Simulation summary

Cl24 Ge4 Pd1 Rb6 (space group C2/m, no. 12), (11-2) slab | r2SCAN+rVV10 | specific surface energy 0.1 J m⁻²
RuS (space group P63/mmc), (11-22) surface | r²SCAN (remark: perhaps lowered by a distortion) | specific surface energy 0.5 J m⁻²
Bi2 Pb3 Te6 (space group Fddd, no. 70), (001) slab | r2SCAN+rVV10 | specific surface energy 0.4 J m⁻²
(C2H6)(CH4)(HCl)2(PClF2) (space group P1, no. 1), (101) slab | r2SCAN+rVV10 (remark: perhaps lowered by a distortion) | specific surface energy 0.1 J m⁻²
F1 Po1 Tb1 (space group P2_13, no. 198), (221) slab | r²SCAN | specific surface energy 0.5 J m⁻²
B4 Cr3 Si1 (space group Pmmm, no. 47), (111) slab | r²SCAN | specific surface energy 1.9 J m⁻²
La1 Na6 Sb3 (space group R-3m, no. 166), (0001) slab | r²SCAN | specific surface energy 0.3 J m⁻²
B4 Hf1 Sc1 (space group P6/mmm, no. 191), (11-24) slab | r²SCAN | specific surface energy 3.0 J m⁻²
Cu2 O3 (space group Fdd2, no. 43), (311) slab | r²SCAN (remark: may be polar) | specific surface energy 0.9 J m⁻²
Ag1 B1 Cd1 S3 (space group Cc, no. 9), (001) slab | r2SCAN+rVV10 | specific surface energy 0.4 J m⁻²
Os2 Sc1 Ti1 (space group Fm-3m, no. 225), (110) slab | PBEsol | specific surface energy 2.6 J m⁻²
La2 Mg1 O4 (space group Pbcm, no. 57), (211) slab | r²SCAN | specific surface energy 1.1 J m⁻²
Ac2Ge2O7 (space group P21/c), (001) surface | r²SCAN | specific surface energy 0.7 J m⁻²
Ca1 Ga2 O4 (space group P2_12_12_1, no. 19), (100) slab | PBEsol | specific surface energy 0.8 J m⁻²
Pt3Bi2S2 (space group I213), (110) surface | r²SCAN | specific surface energy 0.6 J m⁻²
Cd1 Hg1 Te2 (space group P3m1, no. 156), (10-10) slab | r²SCAN | specific surface energy 0.2 J m⁻²